First-principles data

* InAl₃P₂As₂ in R3m: PBEsol mean atomic volume 22.9 A^3/atom
* C₅H₅BO₄ in P2₁/c, +2.4% (001) biaxial strain: r2SCAN+D3(BJ) directionally averaged hole effective mass (harmonic mean) 2.607 m_e
* lead(II) telluride (PbTe) in Cmcm: GFN1-xTB (tight binding) compression modulus 93 GPa; vs experiment: PbTe (NaCl type, Fm-3m): bulk modulus 41.1 GPa (single crystal, 298 K, ultrasonic)
* LaErAg₂Si₂ in P3̄m1: PET-OMat-S (machine-learned potential) single-crystal elastic constant C44 46.19 GPa, Poisson's ratio (Hill) 0.266, v_L (polycrystal) 4.357 km s⁻¹, polycrystalline shear wave velocity 2.459 km s⁻¹, Debye temperature Θ_D from the average sound velocity 291.2 K
* Hf₂O in P3̄m1: vdW-DF-cx Debye temperature Θ_D from the average sound velocity 374.7 K
* Mg₃PdGa₃Sn₂ in P6̄2m: mBEEF density of electronic states g(E) within roughly 0.2 eV on either side of the Fermi level 0.329 states/eV per atom
* Sc5Co4Pb in P4/mmm: PBEsol density 6.733 g/cm^3, mean nearest-neighbor separation 2.698 Å, unit-cell parameter a 3.078 Å, lattice constant c 17.39 Å, mean distance d_avg of the 12 nearest atoms from the Pb site 3.247 Å
* C₁₈H₁₅IF₃NO in P1: HSE06+D3(BJ) (remark: doubtful) m_e* 2.12 m_e
* Mo₄Ru₆CoNi in Cm, +0.75% [001] uniaxial strain: HSE06 density of electronic states g(E) within roughly 0.4 eV on either side of the Fermi level 0.729 states/eV per atom
* CsAuC₂ in P4₂/mmc: r2SCAN (remark: doubtful) mean distance d_avg of the 2 nearest atoms from the Au site 1.970 Å
* ZrMoSn₂S₈ in C2/m, +1.2% [100] uniaxial strain: PBEsol calculated band gap 0.00 eV
* Hf₆ZrTiP₂ in P4/mmm: PBEsol compression modulus 121 GPa
* VWS₄ in C2/m: HSE06+D3(BJ) calculated band gap 0.00 eV
* Cr2PtPdNi2 in P4/mmm: v2-sregTM (remark: not the ground state; doubtful) density of electronic states g(E) within roughly 0.2 eV on either side of the Fermi level 1.050 states/eV per atom
* AlGaS₂Se in Cm: HSE12 calculated smallest valence-to-conduction band gap at the same k-point 2.568 eV
* Mo4NbN4 in I4/m: AM05 calculated band gap 0.00 eV
* VNbCN in C2/m: PET-MAD-S 1.6 (machine-learned potential) compression modulus 257 GPa
* Ag₂HfSO₆ in Fm3̄m, at 10 GPa: HSE06 calculated band gap 4.05 eV
* HgIrF₆ in R3̄: r2SCAN+rVV10 magnetic moment per atom 0.12 μB/atom
* Ru₃Pd₃Al₅In in Cmm2: PET-OMAD-S (machine-learned potential) E_f -0.73 eV per atom
* MoAl₂ in I4/mmm: PET-OMat-S (machine-learned potential) (remark: without LO-TO splitting) ω_max(Γ) 336 1/cm
* ZnHg₄Se₂Te₃ in I4̄m2, -0.5% (001) biaxial strain: r2SCAN strain perpendicular to the (001) plane 0.690 %
* Mg₄Pd₃Cd in R3̄m: LDA (remark: doubtful: it includes the strain energy of another functional's geometry) E_f -0.57 eV per atom
* Hf₂ZrVN₄ in Pmmm, at 9 GPa: HISS mean atomic volume 10.9 A^3/atom